Computed values

With BEEF-vdW on rev-vdW-DF2 geometries, we obtain for an ordered monolayer of the silanetriol C11H26O3Si (O-H* + R-Si(OH)3 → O-Si(OH)2R* + H2O, R = undecyl) on 4H-SiC(0001), with one OH on each top Si atom (remark: not checked against measurements; on the hexagonally stacked one of this polytype's two terraces; the silanes aren't cross-linked; a small difference, which magnifies errors) a grafting energy per additional molecule between grafting densities of 3.49 and 4.07 nm⁻² (negative = favourable) of 0.1 eV and a grafting energy per additional molecule between grafting densities of 4.07 and 4.88 nm⁻² (negative = favourable) of 4.2 eV.

Calculations on the transition state of the gas-phase protolysis Ga(C2H5)2I + HI → Ga(C2H5)I2 + C2H6 (singlet path) with ωB97X-D3(BJ) yield a breaking Ga–C bond length of 2.08 Å, a MBO of the breaking Ga–C bond of 0.76, a breaking H–I bond length of 1.79 Å, a MBO of the breaking H–I bond of 0.62, a forming Ga–I bond length of 2.84 Å and a forming-bond Ga-I Mayer BO of 0.40.

With harmonic transition-state theory on optB88-vdW//rev-vdW-DF2, we obtain for H transfer from adsorbed CpH to the Si/Ti-terminated Ti$_{5}$Si$_{3}$(0001) surface to form adsorbed Cp (remark: the same calculation in rev-vdW-DF2 missed its lab check on barriers; the program warned about an electronic state) a log10 of the forward rate constant in s⁻¹ at 200 °C of 8.4, a log10 of the forward rate constant in s⁻¹ at 300 °C of 9.3, a log10 of the forward rate constant in s⁻¹ at 400 °C of 9.8, a log10 k$_{b}$ (s⁻¹ per site, unit coverages) at 300 °C of -3.9 and a log10 γ at 300 °C, γ = reaction probability per gas-surface collision of 0.0.

With r2SCAN meta-GGA, we obtain for an O atom (bonded to 3 Ga and 1 Zn; 2.70 Å from the defect) at an O vacancy (charge 0; the missing O was bonded to 3 Ga; nearest metals Ga at 1.5 Å, Ga at 1.9 Å, Ga at 2.2 Å, Ga at 3.1 Å and Zn at 3.4 Å) in a-GaZnO (Ga:Zn = 2:1) (remark: not checked against measurements; a learned potential made the glass; includes a lasting rearrangement of the glass; with the core hole its sign may differ) an O 1s BE shift (initial state only) vs. mean O BE of the defect-free film of -0.22 eV and an initial-state O 1s core-level binding energy shift relative to the same atom in the defect-free structure of -0.34 eV.

With LAK on r2SCAN geometries, we obtain for a Zn atom (bonded to 4 O; 2.59 Å from the defect) at interstitial H (charge -1; as a hydroxyl; nearest metals Ga at 2.3 Å, Zn at 2.6 Å, In at 2.7 Å, Ga at 2.7 Å and Ga at 3.0 Å) in non-crystalline In–Ga–Zn oxide with [In]:[Ga]:[Zn] = 3:2:1 (remark: such values missed their lab check; a learned potential made the glass; it may ionize in a larger cell; metals trap two of the electrons, and in HSE06 such forms are almost never as stable as charge +1) a ⁶⁷Zn C_Q of 26.5 MHz.

With RPBE//r2SCAN+rVV10, we obtain for the reaction O-H* + O-Ga(NMe2)2* → (O)2Ga(NMe2)* + HNMe2 (later ligand exchange; following O-H* + Ga(NMe2)3 → O-Ga(NMe2)2* + HNMe2; the grafted Ga is bonded to one O and one OH of the surface) on hydroxylated beta-Ga$_{2}$O$_{3}$ (010) surface with 5.8 terminal and 5.8 bridging OH groups per square nanometre (1.37 nm² simulation cell) (remark: not checked against measurements) an energy of reaction to the separated products, best of the sites examined of -0.61 eV.

With harmonic transition-state theory on RPBE//rev-vdW-DF2, we obtain for the decomposition of AlH(CH$_{3}$)$_{2}$* to Al(CH$_{3}$)$_{2}$* + H* on the Al/Ir termination of IrAl(110) in the presence of preadsorbed aluminum (3.9 atoms/nm²) (periodic surface cell of 1.02 square nanometres) (remark: it may split as it lands; no saddle was found on the path) a log10 of the forward rate constant in s⁻¹ at 200 °C of 12.8, a log10 of the forward rate constant in s⁻¹ at 300 °C of 13.1 and a log10 of the forward rate constant in s⁻¹ at 400 °C of 13.1.

Calculations on an O atom (bonded to 3 Hf at 1.95 to 2.21 Å; 3.3 Å from the defect's centre; 4.3 Å into the amorphous HfO2 from the electrode's outer plane) at Cl on O's site (2.4 Å into the amorphous HfO2 from the electrode's outer plane) in a stack of MIM capacitor with TiN(001) electrodes, amorphous HfO$_{2}$ and amorphous SiO$_{2}$ dielectrics and 1.7 added O per nm² with r2SCAN ΔSCF (remark: atoms' shifts narrowly missed their lab check; one small model of the interface; the stack has a lower, rebuilt form; includes a wider rearrangement of the stack) yield an O 1s CLS vs. the same atom with the defect absent of 0.69 eV.

With r2SCAN+rVV10, we obtain for a bilayer van der Waals heterostructure of MgCl$_{2}$ on SnS$_{2}$ in the antiparallel AbC AcB configuration (stacking listed bottom to top, anions in uppercase, layers strained to a common in-plane lattice constant) (remark: not checked against measurements) a valence band edge relative to the vacuum level above the top surface (at 0.28 of the distance from Γ to M) of -7.010 eV, a wavefunction weight on layer 1 from the bottom at the valence band edge E$_{v}$ of 100 %, a wavefunction weight on layer 2 from the bottom at the valence band edge E$_{v}$ of 0.00 %, an E$_{CBM}$ at M w.r.t. the vacuum above the top surface of -5.058 eV, a layer-projected weight of the conduction band minimum (CBM) on layer 1 from the bottom of 99 % and a layer-projected weight of the conduction band minimum (CBM) on layer 2 from the bottom of 1 %.

Calculations on the reaction O-WF5* + Me2NNH2 → O-WF4(NHNMe2)* + HF (co-reactant's ligand exchange; following O-H* + WF6 → O-WF5* + HF; the grafted W is bonded to one O of the surface) on SiO$_{2}$(101) (α-cristobalite, 4.9 single silanols/nm²) (computational cell spanning 1.63 nm^2) with HSE06-D3(BJ)//r2SCAN+rVV10 with a ωB97M-V cluster correction (remark: not checked against measurements) yield an adsorption energy prior to reaction (negative values indicate binding) of -1.16 eV, an energy of reaction ΔE$_{r}$ (reactants and products both separated) of -0.22 eV, an energy of the adsorbed products relative to the separated reactants, prior to desorption of -0.67 eV and an energy cost of releasing the product molecule from the surface into the gas phase of 0.45 eV.

Calculations on an antipolar o-ZrO$_{2}$ (001) film (Pbca, freestanding, 6 cation layers thick) (indexed using lattice constants 10.1 × 5.3 × 5.1 Å, uncoated, 1 V_O and 2 Zr-site Gd per lateral cell of 53 Å², dopants confined to the second cation plane from the top) with r2SCAN+rVV10 (remark: not checked against measurements) yield a mean Gd ECoN of 7.85, an average Gd–ligand distance in the first coordination shell of 2.388 Å, an average net Bader charge per Gd atom of 2.13 e, a shortest Gd–Gd distance of 4.54 Å, a shortest Gd–V_O distance of 2.30 Å and an average change in host bond vectors far from the dopant sites of 0.03 Å.

Calculations on an O atom (bonded to C, and to Pt of the surface; accepting an H bond from O) of intact adsorbed hexafluoroacetylacetone (enol) on bare Pt(111) surface (adsorbed at an areal density of 0.94/nm²) with RPBE ΔSCF on r2SCAN+rVV10 geometries (remark: not checked against measurements) yield a core-level O 1s binding-energy shift (relative to O bonded to C in gaseous Hhfac, after adding the adsorbate-free surface's work function) of -2.90 eV.